compound & symmetry & theory & remark & hole eff. mass (directional harmonic avg.) [m0] \\
\hline
Li2BaTe2 & I4/mmm & PBEsol+D3 & - & 0.427 \\
K$_2$Ca$_2$SbBi & P4mm & PBEsol+D3(BJ) & doubtful & 2.524 \\